First-principles data

compound; space group; case; method; remark; result
MgSnCoF₆; P312, #149; -; DFT (PBEsol); -; "mh* (harmonic average over directions) 4.115 m_e; Voigt–Reuss–Hill shear modulus 24.99 GPa; isotropic Young's modulus in the Voigt–Reuss–Hill (VRH) scheme 67.52 GPa; C11 116.1 GPa; C12 66.84 GPa; C13 60.99 GPa"
MoAl₅; P6₃22, #182; Li_Al defect (site 2 of 3), 10% Li-doped; r2SCAN meta-GGA; -; "unit cell dimension a 4.878 Å; lattice constant c 8.775 Å; average bond length at the dopant site (12 nearest neighbors) 2.759 Å; volume change per atom -0.408 %"
Mg₄PtSn; R3̄m, #166; In_Mg defect (10-fold site), 3.57% In-doped; DFT (PBEsol); doubtful: the k-mesh, or the interpolation on it, may be too coarse; DOS within ~0.4 eV of EF 0.378 states/eV per atom
TaPd₃; Pmmn, #59; (001) facet, 9.7 Å thick film; r2SCAN+SOC; -; surface energy σ 1.8 J/m2
Mg₃Cd₂ZnSe₆; P3m1, #156; As_Se defect (next to 1 Mg and 3 Zn), 1 in every 24 substituted; PBEsol+SOC; -; "net spin magnetic moment per cell 0.992 Bohr magnetons; largest single-site spin moment (m_max) 0.245 Bohr magnetons; max. abs. orbital moment on a single atom 0.018 Bohr magnetons"
K₂Na₂HgAs₂; R3̄m, #166; (112̄0) facet, 8.0 Å thick film; BLYP; doubtful: it includes the strain energy of another functional's geometry; surface energy σ 0.3 J/m2
SrMoF₆; I4/m, #87; (110) facet, 4.3 Å thick film; AM05; doubtful: the average over energy may be far from the value at the Fermi level itself, and can even change the other way; DOS within ~0.2 eV of EF 0.703 states/eV per atom
TlGaO₂; Ima2, #46; neutral Gaᵢ defect, supercell of 32 atoms; SOGGA; -; "computed widest band gap in the vicinity of the Fermi level 0.789 eV; computed electronic gap between occupied and empty levels 0.000 eV"
SrCo₂Ga₅; Immm, #71; -; MACE-MPA-0 (machine-learned potential); -; "Voigt–Reuss–Hill shear modulus 38.23 GPa; isotropic Young's modulus in the Voigt–Reuss–Hill (VRH) scheme 96.83 GPa; Poisson's ratio νH in the Hill approximation 0.267; longitudinal sound velocity vl (polycrystalline) 4.315 km s⁻¹; transverse wave speed cT in a polycrystalline solid 2.434 km s⁻¹; ΘD (elastic) 308.6 K"
Sr4Pd5Zn3; P-6m2; Au substituting for Pd (site 2 of 4), 1 in 15; r2SCAN+rVV10; -; DOS within ~0.4 eV of EF 0.389 states/eV per atom
Pb₃CdSSe₃; -; neutral Pb_Cd defect in a sheet, supercell of 32 atoms; HSE06 hybrid DFT; -; "vertical distance between the top and bottom atoms 3.312 Å; mean radial displacement of the defect's first coordination shell (positive outward) 0.039 Å; maximum host-atom displacement 0.467 Å"
Sr₃Cd₂P₄; C2/m, #12; Ge_P defect (8-fold site), 1 in every 16 substituted; HSEsol; doubtful; "net spin magnetic moment per cell 0.500 Bohr magnetons; largest single-site spin moment (m_max) 0.052 Bohr magnetons"
Ta₂WMo₆; C2/m, #12; -; r2SCAN+SOC; doubtful: it includes the strain energy of another functional's geometry; formation enthalpy -0.1 eV atom⁻¹
Pt9Pd2Au; P4/mmm; neutral Pt vacancy (site 2 of 4), 24-atom cell; DFT (PBEsol); -; DOS within ~0.4 eV of EF 1.379 states/eV per atom
VNi2Ga; P63/mmc; -; HSE06 hybrid DFT; -; DOS within ~0.4 eV of EF 0.470 states/eV per atom
HfNi₄P₂; P4₂/mnm, #136; (001) facet, 8.8 Å thick film; r2SCAN meta-GGA; -; DOS within ~0.2 eV of EF 0.703 states/eV per atom
RuRh₂NiAl₄; P4mm, #99; neutral V_Rh defect (8-fold site), supercell size: 32 atoms, reference: pure elements; rev-vdW-DF2; doubtful: it includes the strain energy of another functional's geometry; formation enthalpy 2.4 eV
Ti₂RhNiSb₂; R3m, #160; neutral V_Ni defect, supercell size: 24 atoms, reference: pure elements; HSE06 hybrid DFT; doubtful: it includes the strain energy of another functional's geometry; formation enthalpy 0.9 eV
CdZnSeTe; Pmm2, #25; In_Cd defect, 12.5% In-doped; r2SCAN meta-GGA; -; "computed widest band gap in the vicinity of the Fermi level 0.807 eV; computed electronic gap between occupied and empty levels 0.000 eV"
NbVGe₂Sb₂; P4mm, #99; -; r2SCAN+D3(BJ); -; DOS within ~0.4 eV of EF 0.267 states/eV per atom
LaW8C9; R3m; far pair; r2SCAN meta-GGA; -; DOS within ~0.4 eV of EF 0.344 states/eV per atom
Li₄NpO₅; I4/m, #87; -; B1WC; doubtful; computed widest band gap in the vicinity of the Fermi level 3.375 eV
Ru2RhAl3; P4/mmm; neutral Al vacancy (next to 8 Ru), 24-atom cell; DFT (PBEsol); -; DOS within ~0.4 eV of EF 0.758 states/eV per atom
ordered TaW₂.₅Mo₀.₅; Pbam, #55; neutral V_W defect (site 2 of 3), supercell size: 32 atoms, reference: pure elements; r2SCAN meta-GGA; -; formation enthalpy 5.0 eV